Calculated properties

DFT (r2SCAN) gives the 193Ir Mössbauer spectrum of Fe4Rh2Ir3 in C2/m, #12 a site-averaged isomer shift δ_IS (rel. to Ir metal) of 0.70 mm/s.
DFT (r2SCAN) gives the 193Ir Mössbauer spectrum of ScWIr6 in P4/mmm, #123 a site-averaged isomer shift δ_IS (rel. to Ir metal) of 0.55 mm/s.
DFT (r2SCAN) predicts that the 193Ir Mössbauer spectrum of Ca3Ir3Ge8 in C2/m, #12 has a site-averaged isomer shift δ_IS (rel. to Ir metal) of 0.01 mm/s.
DFT (r2SCAN) predicts that the 193Ir Mössbauer spectrum of Ir2B in Fdd2, #43 has a site-averaged isomer shift δ_IS (rel. to Ir metal) of -0.45 mm/s.